Simulation summary

cubic perovskite SrCuO3 was studied in the learned potential PET-MAD, at its own relaxed structure and not DFT's, where its volume V after geometry optimisation with a machine-learned force field equals 11.27 A^3/atom, its MLFF-predicted E_form after MLFF relaxation equals -1.533 eV per atom and its MLIP energy above competing phases (MLIP-relaxed structures) equals 123 meV atom⁻¹.
Within DFT-PBE, Sr4Bi2O (I4/mmm) is found to have a mean atomic volume of 32.2 A^3/atom.
Within DFT-HSE06, Cs2Hg3I6Br2 (Cm) is found to have a computed band gap Eg of 2.84 eV.
Within DFT-r2SCAN, PdAg (Fd-3m) is found to have a net magnetization of 0.00 μB/atom.
Within DFT-r2SCAN, Na2PtH6 (P-31m) is found to have a mean atomic volume of 11.1 A^3/atom.
MnV2O7 (P63/m) was studied in r²SCAN+U, where its theoretical density equals 2.95 g/cm³ and its formation energy with respect to competing phases equals 3 meV atom⁻¹.
Within DFT-r2SCAN, NaMn2AsS (I4mm) is found to have a computed band gap Eg of 0.74 eV.
BaSrAg2As2 (P-3m1) was studied in DFT-PBE, where its theoretical density equals 6.09 g/cm³, its formation energy with respect to competing phases equals -1 meV atom⁻¹, its cohesive energy per atom equals 3.22 eV per atom and its total density of states (TDOS) at EF equals 0.004 per eV per atom.